Compound; Symmetry; Method; Result; measured
CsPrCdTe3; Cmcm; r²SCAN+rVV10; "ρ 5.50 g/cc; decomposition energy ΔE_d (compound minus competing phases) -22 meV per atom"; density 5.515 g/cm³ (orthorhombic, calculated from X-ray cell)
Rb₂Te₅; Cmcm; r²SCAN+rVV10; formation energy from the elements -0.64 eV/atom; -